Simulation summary

BaCdPb3 (I4mm, #107) / r2SCAN meta-GGA / ρ: 8.53 g/cc / energy relative to competing phases: 44 meV per atom / cohesive energy Ec: 2.68 eV per atom / electronic density of states at the Fermi level N(EF): 0.39 per eV per atom
Rh2FeAl (Fm-3m) / r2SCAN meta-GGA / ρ: 8.99 g/cc / cohesive energy Ec: 5.51 eV per atom / electronic density of states at the Fermi level N(EF): 0.949 per eV per atom
Ca6Y2NiPt (Amm2) / r2SCAN meta-GGA / ρ: 3.27 g/cc / cohesive energy Ec: 3.43 eV per atom
Sc3SbO7 (R-3c) / r2SCAN meta-GGA / ρ: 4.56 g/cc / energy relative to competing phases: 152 meV per atom / cohesive energy Ec: 6.14 eV per atom
potassium tetraperoxoniobate(V) (I-42m, #121) / r2SCAN+rVV10 / ρ: 3.21 g/cc / energy relative to competing phases: 98 meV per atom / cohesive energy Ec: 4.28 eV per atom
AlBBe (F-43m, #216) / r2SCAN meta-GGA / ρ: 2.57 g/cc / energy relative to competing phases: -31 meV per atom / electronic density of states at the Fermi level N(EF): 0.01 per eV per atom
GaInLa6 (P-6m2, #187) / r2SCAN+rVV10 / ρ: 6.87 g/cc / energy relative to competing phases: 17 meV per atom / cohesive energy Ec: 4.25 eV per atom / electronic density of states at the Fermi level N(EF): 1.26 per eV per atom
HfBiH (P4/nmm) / rev-vdW-DF2 / ρ: 11.66 g/cc / energy relative to competing phases: 24 meV per atom / electronic density of states at the Fermi level N(EF): 0.31 per eV per atom